Q: What does MVS give for GaNBr [C2/m]?
A: The calculated E_gap is 3.1 eV.

Q: What does AM05 give for RuAl2 [I4/mmm] (+0.75% biaxial strain in the (100) plane)?
A: The V/N is 14 Å3/atom.

Task: estimate the r2SCAN result for Ti3Rh6MnFe2 [C2/m] (remark: not the ground state).
Answer: magnetic moment 1.0 μB/atom

Q: What does r2SCAN give for Na2ZnSnSe4 [Fmm2]?
A: The V/N is 24 Å3/atom.

Q: What does PBEsol give for Lu3Pb7 [Cmmm]?
A: The formation enthalpy is -0.3 eV/atom.

Q: What does vdW-DF-cx give for Ru6CoNi3 [P4mm] (-3.6% biaxial strain in the (001) plane)?
A: The magnetic moment is 0.1 μB/atom.

Q: What does r²SCAN+D3(BJ)-ATM+SOC give for TaPt2Se3Te3 [Cm] (at 2 GPa)?
A: The D(E) averaged from about 0.2 eV below to about 0.2 eV above EF is 0.489 states/eV per atom.

Q: What does HSE06@PBE give for MoWO6 [P4mm]?
A: The calculated minimum direct band gap is 1.804 eV.

Q: What does PBEsol give for Li6UO6 [R-3m] (+1% biaxial strain in the (0001) plane) (remark: without LO-TO splitting)?
A: The maximum zone-center phonon frequency (no LO-TO splitting) is 701 cm^-1.

Q: What does LDA give for Co2Ag3Cu3 [Amm2]?
A: The magnetic moment is 0.4 μB/atom.

Q: What does PBEsol give for BaLiBi [P63/mmc] (+3.6% shear strain between [0001] and [1-100])?
A: The hole conductivity effective mass (directional harmonic mean) is 0.109 m_0, the strain-induced change in total energy is 3.393 meV per atom and the shear stress τ is 0.931 GPa.

Task: estimate the r2SCAN result for Pt4Cu3AgAs8 [P-3m1].
Answer: calculated density 9.853 g/cc, average nearest-neighbor distance ⟨dNN⟩ 2.576 Å, a-axis lattice constant 7.824 Å, lattice constant c 5.335 Å and mean distance d_avg of the 6 nearest atoms from the As site 2.625 Å

Q: What does rev-vdW-DF2 give for 1T-PtSe2 [P-3m1] (+2.25% biaxial strain in the (0001) plane) (remark: without LO-TO splitting)?
A: The maximum zone-center phonon frequency (no LO-TO splitting) is 206 cm^-1.

Task: estimate the r²SCAN+rVV10 result for Ba3FeTa2O9 [P-3m1] (-1.5% biaxial strain in the (0001) plane).
Answer: magnetic moment 0.3 μB/atom

Q: What does r²SCAN+D3(BJ) give for hcp In?
A: The D(E) averaged from about 0.2 eV below to about 0.2 eV above EF is 0.436 states/eV per atom, the Fermi-surface average of vF is 14.83 10⁵ m/s and the ΔE (vs. I4/mmm phase) is 13.69 meV per atom.

Q: What does PBEsol give for Li5PS4Cl2 [Amm2] (-1.5% uniaxial strain along [010])?
A: The longest P bond length in the first coordination shell is 2.056 Å and the avg. transverse strain εT is 0.445 %.

Q: What does PBEsol+DMFT give for Cs2CaMn2Te4 [C2/m] (+2.4% biaxial strain in the (010) plane)?
A: The maximum PM-phase persistent d-shell moment is 4.799 μ_B and the max. instantaneous d moment is 4.820 μ_B.

Task: estimate the r²SCAN+D3(BJ) result for CaClI [C2/m].
Answer: calculated minimum direct band gap 4.599 eV

Q: What does M08-HX give for In4Al2Sb3As3 [P-4m2] (+1.2% biaxial strain in the (001) plane)?
A: The calculated E_gap is 2.6 eV.

Q: What does HSE06 give for TiTaRh5Pt [Pmm2]?
A: The D(E) averaged from about 0.2 eV below to about 0.2 eV above EF is 0.376 states/eV per atom, the G_Hill is 167.4 GPa, the Hill Young's modulus EH is 419.3 GPa, the Poisson's ratio (Voigt–Reuss–Hill average) is 0.252, the longitudinal wave velocity of the polycrystalline aggregate is 6.062 km/s and the isotropic aggregate VS is 3.489 km/s.

Task: estimate the OFR2 result for Mn3Si [Pm-3n] (remark: doubtful).
Answer: formation enthalpy -0.2 eV/atom
As measured, Mn3Si (Fm-3m) has a formation enthalpy of -137 kJ/mol (298 K).

Q: What does r2SCAN give for Ca3AsClBr2 [P4/mmm]?
A: The electron effective mass is 0.42 m_0.

Task: estimate the r2SCAN result for T-GdTaO4.
Answer: formation enthalpy -3.5 eV/atom

Q: What does r2SCAN give for Ba2BiTaO6 [R-3] (+1.2% shear strain between [1-100] and [0001]) (remark: doubtful)?
A: The hole conductivity effective mass (directional harmonic mean) is 0.405 m_0.

Q: What does optB88-vdW give for CaV2Se4 [Pnma] (remark: doubtful: it includes the strain energy of another functional's geometry)?
A: The formation enthalpy is -1.2 eV/atom.

Q: What does optB88-vdW give for Ti2SiPTe2 [P-4m2]?
A: The V/N is 21 Å3/atom.

Task: estimate the PBEsol result for Ba4Se3 [R-3m].
Answer: calculated E_gap 0.0 eV

Q: What does LDA give for BaSrSn2Se4 [P2/m] (remark: doubtful)?
A: The hole conductivity effective mass (directional harmonic mean) is 0.267 m_0.

Q: What does PET-OMat-S (machine-learned potential) give for Pt4CuZn3 [I4/mmm] (+1.5% biaxial strain in the (110) plane)?
A: The strain-induced change in total energy is 5.445 meV per atom and the half-trace of the in-plane stress tensor (compression negative) is 3.958 GPa.

Task: estimate the HSE06 result for CrFeIr2 [Pmmm] (+2% biaxial strain in the (001) plane).
Answer: calculated E_gap 0.0 eV

Q: What does optB88-vdW give for Ga2B2NAs3 [Amm2]?
A: The D(E) averaged from about 0.2 eV below to about 0.2 eV above EF is 0.131 states/eV per atom.

Q: What does mBJ give for K4CdCl6 [R-3c]?
A: The calculated minimum direct band gap is 6.431 eV.